Computed values

| crystal | space group | system | method | result |
|---|---|---|---|---|
| Ta6GaPb | Pm-3 | neutral Pb vacancy, 32-atom cell | DFT (PBE) | average displacement of first-nearest-neighbor atoms away from the defect site -0.123 Å; maximum host-atom displacement 0.134 Å |
| NOTi$_2$ | R-3m, rhombohedral | neutral N vacancy defect, 28-atom supercell | DFT (PBEsol) | average displacement of first-nearest-neighbor atoms away from the defect site 0.005 Å; maximum host-atom displacement 0.053 Å |
| CCoO$_3$ | R-3c, rhombohedral | neutral Co vacancy defect, 40-atom supercell | DFT (PBE) | average displacement of first-nearest-neighbor atoms away from the defect site 0.190 Å; maximum host-atom displacement 0.232 Å |
| O$_8$Ru$_3$W | Pmmm, orthorhombic | neutral O vacancy defect (site 2 of 4), 24-atom supercell | r2SCAN meta-GGA | average displacement of first-nearest-neighbor atoms away from the defect site 0.038 Å |
| BiCa$_6$N$_2$Si | Fm-3m, cubic | neutral Ca vacancy defect, 40-atom supercell | r2SCAN meta-GGA | average displacement of first-nearest-neighbor atoms away from the defect site 0.150 Å; maximum host-atom displacement 0.163 Å |
| ordered Hf$_{0.75}$Zr$_{0.25}$O$_2$ | P-4m2, tetragonal | neutral antisite Zr on the Hf sublattice (site 2 of 2), 48-atom supercell | r2SCAN meta-GGA | average displacement of first-nearest-neighbor atoms away from the defect site 0.013 Å; maximum host-atom displacement 0.013 Å |
| NbO$_6$RuSr$_2$ | I4/m, tetragonal | neutral O vacancy defect (4-fold site), 30-atom supercell | DFT (PBEsol) | average displacement of first-nearest-neighbor atoms away from the defect site -0.079 Å; maximum host-atom displacement 0.194 Å |
| GaSSeTl | P3m1, trigonal | neutral Se vacancy defect (next to 3 Tl), 32-atom supercell | PBE+D3(BJ) | average displacement of first-nearest-neighbor atoms away from the defect site -0.143 Å; maximum host-atom displacement 1.008 Å |
| YSc4N5 | I4/m | neutral N vacancy (next to 4 Sc and 2 Y), 40-atom cell | DFT (PBEsol) | average displacement of first-nearest-neighbor atoms away from the defect site 0.085 Å; maximum host-atom displacement 0.129 Å |
| MoTi | Cmmm, orthorhombic | neutral Mo vacancy defect, 32-atom supercell | r2SCAN meta-GGA | average displacement of first-nearest-neighbor atoms away from the defect site -0.018 Å; maximum host-atom displacement 0.163 Å |
| antiperovskite CMgNi$_3$ | - | neutral antisite Ni on the Mg sublattice, 35-atom supercell | DFT (PBE) | average displacement of first-nearest-neighbor atoms away from the defect site -0.100 Å; maximum host-atom displacement 0.110 Å |
| Hf2Ti3CN4 | R3m | neutral N-on-C antisite, 40-atom cell | r2SCAN meta-GGA | average displacement of first-nearest-neighbor atoms away from the defect site 0.013 Å; maximum host-atom displacement 0.026 Å |
| CN$_3$Nb$_4$ | Cm, monoclinic | neutral N vacancy defect (site 3 of 3), 24-atom supercell | DFT (PBE) | average displacement of first-nearest-neighbor atoms away from the defect site 0.032 Å; maximum host-atom displacement 0.040 Å |
| theta-Al$_2$O$_3$ | C2/m, monoclinic | neutral Al vacancy defect (6-fold site), 30-atom supercell | DFT (PBEsol) | average displacement of first-nearest-neighbor atoms away from the defect site 0.208 Å; maximum host-atom displacement 0.376 Å |
| ordered Sn$_{0.75}$Si$_{0.25}$O$_2$ | Cmmm, orthorhombic | neutral O vacancy defect (next to 3 Sn), 24-atom supercell | DFT (PBE) | average displacement of first-nearest-neighbor atoms away from the defect site -0.099 Å; maximum host-atom displacement 0.174 Å |
| AlC$_2$V | P3m1, trigonal | neutral C vacancy defect (next to 1 Al and 3 V), 32-atom supercell | DFT (PBE) | average displacement of first-nearest-neighbor atoms away from the defect site 0.006 Å; maximum host-atom displacement 0.064 Å |